Simulation summary

PBEsol predicts that AgAsS2 in R-3 (-1% biaxial strain in the (0001) plane) has an energy difference ΔE with respect to the unstrained lattice of 0.673 meV/atom and an avg. in-plane stress (+ = tension) of -0.517 GPa.

PET-OMat-S (machine-learned potential) gives monoclinic CuP2 in No. 14 (+2.25% shear, axes [010] and [001]) an energy difference ΔE with respect to the unstrained lattice of 1.610 meV/atom and a shearing stress of 1.409 GPa.

PBE gives Ga3Al4PAs6 in Cm (+2% biaxial strain in the (100) plane, other dimensions held) an energy difference ΔE with respect to the unstrained lattice of 8.935 meV/atom and an avg. in-plane stress (+ = tension) of 3.027 GPa.

HSEsol gives trigonal ordered Cd0.5Zn0.5O in No. 156 (biaxially strained by +1.5% in the (0001) plane) (remark: doubtful: it includes the strain energy of another functional's geometry) an energy difference ΔE with respect to the unstrained lattice of 10.88 meV/atom.

SevenNet-l3i5+D3(BJ) (machine-learned potential) predicts that orthorhombic ordered Hf0.25Ti0.75O2 in No. 65 (biaxially strained by -1.5% in the (100) plane) has an energy difference ΔE with respect to the unstrained lattice of 8.872 meV/atom and an avg. in-plane stress (+ = tension) of -8.845 GPa.

PET-OMat-S (machine-learned potential) gives InGa2Al5N8 in P-42m (-1.5% biaxial strain in the (001) plane, other dimensions held) an energy difference ΔE with respect to the unstrained lattice of 6.660 meV/atom and an avg. in-plane stress (+ = tension) of -6.343 GPa.

PBE predicts that monoclinic YLuSi2O7 in No. 5 (under uniaxial strain of +2.25% in the [010] direction) has an energy difference ΔE with respect to the unstrained lattice of 2.356 meV/atom and a uniaxial stress σ (positive in tension) of 2.620 GPa.

PET-OMat-S (machine-learned potential) predicts that tetragonal MnZn3 in No. 123 (+1.6% biaxial strain parallel to (001), zero out-of-plane strain) (remark: doubtful) has an energy difference ΔE with respect to the unstrained lattice of 5.274 meV/atom and an avg. in-plane stress (+ = tension) of 2.745 GPa.

PET-OMat-S (machine-learned potential) predicts that orthorhombic ordered MnIrSn0.5Si0.5 in No. 31 (biaxially strained by -1% in the (001) plane) has an energy difference ΔE with respect to the unstrained lattice of 0.816 meV/atom and an avg. in-plane stress (+ = tension) of -0.870 GPa.

PBEsol+D3(BJ) predicts that tetragonal ordered In0.5Al0.5P in No. 115 (under uniaxial strain of -0.5% in the [001] direction) has an energy difference ΔE with respect to the unstrained lattice of 0.116 meV/atom and a uniaxial stress σ (positive in tension) of -0.320 GPa.

PET-OMat-S (machine-learned potential) gives rhombohedral La2Au4CdGe in No. 166 (biaxially strained by +0.8% in the (10-10) plane) an energy difference ΔE with respect to the unstrained lattice of 0.599 meV/atom and an avg. in-plane stress (+ = tension) of 0.506 GPa.

PBE predicts that trigonal ordered Hg0.5Zn0.5Te in No. 156 (biaxially strained by +1.5% in the (0001) plane) has an energy difference ΔE with respect to the unstrained lattice of 3.189 meV/atom and an avg. in-plane stress (+ = tension) of 1.047 GPa.

PET-MAD-S 1.6 (machine-learned potential) gives TlScF4 in P4/mmm (+1% uniaxial strain along [001]) an energy difference ΔE with respect to the unstrained lattice of 0.416 meV/atom and a uniaxial stress σ (positive in tension) of 0.735 GPa.

EAM (force field) predicts that orthorhombic TiTa in No. 65 (under uniaxial strain of -1.6% in the [100] direction) has an energy difference ΔE with respect to the unstrained lattice of 0.931 meV/atom and a uniaxial stress σ (positive in tension) of -1.020 GPa.

SevenNet-0 (machine-learned potential) gives rhombohedral TiBiFe2O6 in No. 146 (under uniaxial strain of -0.75% in the [0001] direction) (remark: not the ground state) an energy difference ΔE with respect to the unstrained lattice of 0.214 meV/atom and a uniaxial stress σ (positive in tension) of -0.756 GPa.

PBE predicts that Ga5AlP6 in Cm (+1.5% shear strain between [001] and [010]) has an energy difference ΔE with respect to the unstrained lattice of 0.795 meV/atom and a shearing stress of 0.811 GPa.

SevenNet-l3i5 (machine-learned potential) predicts that monoclinic Ag3In4Sb in No. 6 (+1.5% shear, axes [100] and [010]) has an energy difference ΔE with respect to the unstrained lattice of 0.164 meV/atom and a shearing stress of 0.141 GPa.

GFN1-xTB (tight binding) predicts that TiN (under uniaxial strain of +1% in the [001] direction) has an energy difference ΔE with respect to the unstrained lattice of 0.836 meV/atom and a uniaxial stress σ (positive in tension) of 2.678 GPa.

PBE predicts that tetragonal YSc2InN4 in No. 139 (-2.4% strain along the [110] axis, no transverse cell relaxation) has an energy difference ΔE with respect to the unstrained lattice of 8.334 meV/atom and a uniaxial stress σ (positive in tension) of -8.647 GPa.

PET-OMat-S (machine-learned potential) predicts that monoclinic Si2CO6 in No. 5 (biaxially strained by -1.5% in the (001) plane) has an energy difference ΔE with respect to the unstrained lattice of 2.480 meV/atom and an avg. in-plane stress (+ = tension) of -2.485 GPa.

r2SCAN predicts that InN (under uniaxial strain of +0.75% in the [1-100] direction) has an energy difference ΔE with respect to the unstrained lattice of 0.388 meV/atom and a uniaxial stress σ (positive in tension) of 1.191 GPa.

PBEsol predicts that orthorhombic ZrSi3O8 in No. 42 (biaxially strained by -1.5% in the (100) plane) has an energy difference ΔE with respect to the unstrained lattice of 3.937 meV/atom and an avg. in-plane stress (+ = tension) of -1.835 GPa.

PBEsol gives orthorhombic ordered Ba1.5Sr0.5ZrO4 in No. 38 (under uniaxial strain of -1.5% in the [001] direction) an energy difference ΔE with respect to the unstrained lattice of 2.240 meV/atom and a uniaxial stress σ (positive in tension) of -2.786 GPa.

PBEsol predicts that orthorhombic ordered Zr0.5Ti0.5O2 in No. 31 (biaxially strained by +0.8% in the (010) plane) has an energy difference ΔE with respect to the unstrained lattice of 1.165 meV/atom and an avg. in-plane stress (+ = tension) of 1.380 GPa.

SevenNet-l3i5+D3(BJ) (machine-learned potential) predicts that Mg2SSe in P3m1 (+1% uniaxial strain along [0001]) has an energy difference ΔE with respect to the unstrained lattice of 0.418 meV/atom and a uniaxial stress σ (positive in tension) of 0.568 GPa.

MACE-MPA-0 (machine-learned potential) predicts that ZrWTi2C4 in R-3m (+1.5% biaxial strain in the (0001) plane) has an energy difference ΔE with respect to the unstrained lattice of 7.082 meV/atom and an avg. in-plane stress (+ = tension) of 6.751 GPa.

LDA predicts that orthorhombic MgCuP in No. 62 (biaxially strained by +2% in the (100) plane) has an energy difference ΔE with respect to the unstrained lattice of 8.203 meV/atom and an avg. in-plane stress (+ = tension) of 4.553 GPa.

HSE06 predicts that orthorhombic ordered Sn0.5Ge0.5TiO4 in No. 47 (under uniaxial strain of +0.8% in the [001] direction) (remark: doubtful: it includes the strain energy of another functional's geometry) has an energy difference ΔE with respect to the unstrained lattice of 1.625 meV/atom.

optB88-vdW predicts that tetragonal Sr2ZnN2 in No. 139 (biaxially strained by +2% in the (001) plane) has an energy difference ΔE with respect to the unstrained lattice of 6.345 meV/atom and an avg. in-plane stress (+ = tension) of 2.609 GPa.

LDA predicts that CsCl-type CsH (+2.25% shear, axes [110] and [001]) has an energy difference ΔE with respect to the unstrained lattice of 0.384 meV/atom and a shearing stress of 0.228 GPa.

PET-OMat-S (machine-learned potential) gives a two-dimensional (2D) nanosheet of GeBiSbTe4 (in-plane uniaxial ε = +2%, ⊥ shortest lattice translation, other dimensions kept constant) an energy difference ΔE with respect to the unstrained lattice of 1.718 meV/atom and an in-plane uniaxial stress (+ tensile, − compressive) of 1.153 N/m.

PET-OMAD-S (machine-learned potential) predicts that rhombohedral ordered Hf0.6Ti0.4N in No. 166 (under uniaxial strain of +2% in the [0001] direction) has an energy difference ΔE with respect to the unstrained lattice of 3.265 meV/atom and a uniaxial stress σ (positive in tension) of 5.083 GPa.